Ba2BrInO3(100) (P4/nmm), 10.6 Å thick by r²SCAN+D3(BJ)+SOC => electron affinity 2.86 eV
AgMnSe2 (R3m), Mg at the Mn position (MgMn), 1 out of 7 by HSE06 (remark: not the ground state; doubtful: it includes the strain energy of another functional's geometry) => substitution energy -0.74 eV
GeNi8 (I4/mmm), neutral Ni vacancy (VNi) (next to 1 Ge and 11 Ni), 27-atom supercell by r2SCAN => density of states within about 0.4 eV of the Fermi level 1.056 states/eV per atom, net spin moment of the cell 11.74 μB, largest spin moment on one atom 0.650 μB
L12 Ni3Ge (Pm-3m), Sb substituting for Ni, 16.7% Sb by LDA => density of states within about 0.4 eV of the Fermi level 0.630 states/eV per atom
VNi2Ga (I4/mmm), (100) surface, 7.8 Å film by HSE06 => work function 4.57 eV
Ru2Ni (Cmcm), (001) surface, 4.2 Å film by HSE06 => density of states within about 0.2 eV of the Fermi level 0.826 states/eV per atom
CsCl-type AlPd, Nb at the Al position (NbAl), 1 out of 16 by MACE-MPA-0 (machine-learned potential) => substitution energy 2.02 eV
TaNbC2 (R3m) by r2SCAN => density of states within about 0.4 eV of the Fermi level 0.121 states/eV per atom
PtS3TeZr (P3m1), neutral Zr vacancy (VZr), 24-atom cell, μi = μi(pure element) by rVV10 => formation energy 7.56 eV
IrRhZnSn (F-43m), (110) surface, 11.0 Å film by HSEsol => work function 4.99 eV
MoNbV2(110) (P4/mmm), 8.7 Å thick by PBEsol => surface energy 2.61 J/m²
Co3Ge2Ru3Si (P-62m) by WC => density of states within about 0.4 eV of the Fermi level 1.136 states/eV per atom, spin polarisation near the Fermi level -47.04 %, largest spin moment on one atom 1.454 μB
As4HgIn4Se(11-20) (R3m), 8.6 Å thick by HISS => calculated smallest direct gap 1.742 eV
Al5Rh6Ti (Cmmm), neutral Al vacancy (VAl) (site 1 of 3), 36-atom supercell by r²SCAN+rVV10 => density of states within about 0.4 eV of the Fermi level 0.293 states/eV per atom
Co2NiPd5 (P2/m) by PBEsol => magnetic moment 0.76 μB per atom
PtTe2Ti6(10-10) (P-62m), 6.2 Å thick by r2SCAN => surface energy 1.29 J/m²
CaFeO3 (Pnma), (100) surface, 7.9 Å film by SevenNet-l3i5 (machine-learned potential) => surface energy 0.75 J/m²
ZrRuCoGa (F-43m), neutral Zr-on-Ga antisite, 32-atom cell, from the pure elements by LDA (remark: doubtful: it includes the strain energy of another functional's geometry) => formation energy 0.37 eV
CSi7(100) (I-42m), 5.2 Å thick by HISS => calculated band gap 0.54 eV
Fe3Ni2Pd2 (P-1) by PBEsol => volume 12.2 Å³ per atom
Cu2S2SnTe (Cc) by r2SCAN => calculated band gap 0.16 eV
CuNiTe(001) (P4/nmm), 17.3 Å thick by rVV10 => density of states within about 0.2 eV of the Fermi level 0.574 states/eV per atom
Ag3C6CoN6 (P-31m), neutral antisite N on the C sublattice (NC), 32-atom supercell by HSE06 => calculated widest gap near the Fermi level 2.809 eV, calculated gap between filled and empty levels 2.809 eV, net spin moment of the cell 1 μB, largest spin moment on one atom 0.798 μB
Hf5Ru6Sn (Immm), neutral Ru vacancy (VRu) (14-fold site), 24-atom cell, μi = μi(pure element) by PBEsol => formation energy 1.94 eV